| crystal | space group | case | theory | remark | result |
|---|---|---|---|---|---|
| beta-Si3N4 | P63/m | titanium atom occupying a silicon lattice site (Ti_Si) | DD-RSH-CAM | less sure for a partly filled d or f shell; the carriers may be the host's own; a charge may not be stable; this method missed its lab check | (2-/-) charge transition level above the VBM 6.12 eV; (2-/-) charge transition level below the CBM 0.76 eV |
| CuAu-ordered GaAlAs2 | P-4m2 | interstitial silver (Ag_i), ordered alloy | HSE06 hybrid DFT | a lower state may be missing; the guest may have taken a host atom's site; less sure for a partly filled d or f shell; this method missed its lab check | (-/+) charge transition level above the VBM 1.55 eV; (-/+) charge transition level below the CBM 0.29 eV |
| O-transfer step from adsorbed CFO to the Cu(111) surface, CFO* → CF* + O* | - | - | harmonic transition-state theory on r2SCAN+rVV10//rev-vdW-DF2 | the same calculation in rev-vdW-DF2 missed its lab check on barriers | log10 of the rate constant of the forward reaction in s⁻¹ at 200 °C -9.5; log10 of the rate constant of the forward reaction in s⁻¹ at 300 °C -5.7; log10 of the rate constant of the forward reaction in s⁻¹ at 400 °C -3.1; base-10 logarithm of the per-site reverse rate constant in s⁻¹ at 300 °C and unit coverages 5.1 |
| gaseous Co(OAc) | - | name: (acetato)cobalt | ωB97M-V//ωB97X-D3(BJ) | - | cobalt 4s content of the orbital containing the added electron in the rearranged negative ion 76 %; oxygen 2p content of the orbital containing the added electron in the rearranged negative ion 6 %; excess-electron orbital weight outside the occupied shells of the isolated atoms (rearranged anion) 14 %; excess-electron orbital RMS radius, rearranged anion 2.0 Å |
| aminated m-HfO2(001) (3.8 bridging NH2/nm², 3.8 bridging OH/nm²) | - | etch step *Hf + *OH + HF(g) → *Hf-F + H2O(g) (HF turning OH into H2O), 1.06 nm^2 surface supercell | r2SCAN+rVV10 | other bonds change too; the surface is metastable, as it has a lower form | zero-point vibrational energy correction to the overall reaction energy, separated reactants to separated products 0.00 eV |
| NO on the Mo/Si-terminated (110) surface of tetragonal MoSi2 | - | - | RPBE//rev-vdW-DF2 | the same calculation in rev-vdW-DF2 missed its lab check on binding energies; some starts fell apart, so it may be short-lived | free energy of adsorption with harmonic vibrational contributions at 200 °C and 10 Pa -1.03 eV; free energy of adsorption with harmonic vibrational contributions at 300 °C and 10 Pa -0.77 eV; free energy of adsorption with harmonic vibrational contributions at 400 °C and 10 Pa -0.51 eV |
| tetragonal GeO2 | - | zinc atom occupying a germanium lattice site (Zn_Ge), lowest formation energy configuration for each q | HSEsol | not checked against measurements | relaxation volume ΔV_rel of the 0 charge state 7.7 Å³ |
| amorphous Al2O3 with 7.2 OH per nm² | - | S atom (bonded to H and C, and to Al of the surface) of intact adsorbed MeSH, coverage 0.90 per nm² | HSE06 ΔSCF on r2SCAN+rVV10 geometries | not checked against measurements; one small patch, and a learned potential made the glass; the surface is metastable, as it has a lower form | core-level S 2p3/2 binding-energy shift (relative to S bonded to H and C in gaseous MeSH) 0.20 eV |
| TiPdGe | Pnma | r2SCAN-relaxed structure, b < a < c | DFT (PBEsol) | - | resistivity–mean free path product for transport along a, constant-λ approximation 142 ×10⁻¹⁶ Ω m²; resistivity–mean free path product for transport along b, constant-λ approximation 106 ×10⁻¹⁶ Ω m²; ρ₀λ product along c (constant mean free path approximation) 135 ×10⁻¹⁶ Ω m²; ratio λ/⟨σ⟩ of mean free path to direction-averaged conductivity (constant λ) 126 ×10⁻¹⁶ Ω m² |
| H adatom on Si-terminated Mo3Si(110) | - | - | rev-vdW-DF2 | - | smallest bond length between H of the adsorbate and Mo of the surface 1.93 Å |
| InGaZnO4 in the amorphous state | - | O atom (bonded to 2 In, 1 Ga and 1 Zn; 3.55 Å from the defect) at interstitial H (charge +1; as a hydroxyl; nearest metals Ga at 2.5 Å, Zn at 2.6 Å, Zn at 2.7 Å, In at 2.7 Å and Zn at 3.1 Å) | r2SCAN meta-GGA | not checked against measurements; a learned potential made the glass; without the cell's charged background, about 0.2 eV higher per unit of positive charge; with the core hole its sign may differ | ΔEB(O 1s, initial state) with respect to the pristine-film O average -0.45 eV; O 1s binding energy shift without final-state effects, relative to the same atom in the absence of the defect 0.04 eV |
| gas-phase dissociative electron attachment e⁻ + SiF3(SMe) → SiF2(SMe)⁻ + F | - | - | CCSD(T)//ωB97X-D3(BJ) | not checked against measurements | thermochemical reaction threshold ΔE(0 K) 4.69 eV |
| Al(CH3CH(CH2)CH3)F2(ad) → AlF2(ad) + CH3CH(CH2)CH3(ad) on γ-TiAl(110) (Al termination) | - | - | harmonic transition-state theory on optB88-vdW//rev-vdW-DF2 | the same calculation in rev-vdW-DF2 missed its lab check on barriers | log10 of the rate constant of the forward reaction in s⁻¹ at 200 °C 6.4; log10 of the rate constant of the forward reaction in s⁻¹ at 300 °C 7.5; log10 of the rate constant of the forward reaction in s⁻¹ at 400 °C 8.3; base-10 logarithm of the per-site reverse rate constant in s⁻¹ at 300 °C and unit coverages 11.9; log₁₀ of the surface reaction probability per collision from the gas phase at 300 °C 0.0 |
| F–H bond cleavage in adsorbed HF on W(110), leaving F* and H* | - | - | harmonic transition-state theory on optB88-vdW//rev-vdW-DF2 | the same calculation in rev-vdW-DF2 missed its lab check on barriers | log10 of the rate constant of the forward reaction in s⁻¹ at 200 °C 12.1; log10 of the rate constant of the forward reaction in s⁻¹ at 300 °C 12.1; log10 of the rate constant of the forward reaction in s⁻¹ at 400 °C 12.1; base-10 logarithm of the per-site reverse rate constant in s⁻¹ at 300 °C and unit coverages -1.5; log₁₀ of the surface reaction probability per collision from the gas phase at 300 °C -0.1 |
| Co | P63/mmc | cleavage through a sheet of Be on Co sites in the (0001) plane, 4.78 Be per nm² or 1 per 4 primitive cells of the plane, neutral cell, cut between atomic planes 1.98 Å apart | RPBE on rescaled PBEsol geometries | not checked against measurements | change in work of separation per Be solute atom vs. the undoped crystal, without surface relaxation -0.10 eV; σ_max of the rigid traction–separation curve (estimated at the PBEsol peak position) 28.5 GPa; relative change in peak traction with respect to the pure crystal, estimated at the PBEsol peak opening -1.4 % |
| amorphous Ga2O3 | - | Ga atom (neighbours O at 1.89, 1.90, 1.93, 1.96 and 1.99 Å; nearest metal Ga at 2.94 Å; 4.72 Å from the defect) at an O vacancy (charge +1; the missing O was bonded to 3 Ga; nearest metals Ga at 1.7 Å, Ga at 1.9 Å, Ga at 2.5 Å, Ga at 3.0 Å and Ga at 3.5 Å) | r2SCAN meta-GGA | a learned potential made the glass; this form is never the stable one in HSE06 | integrated s spin density within the atom's PAW sphere 0.003 electrons; p-orbital spin population in the atom's PAW sphere 0.003 electrons; on-site d spin population (PAW sphere) 0.002 electrons |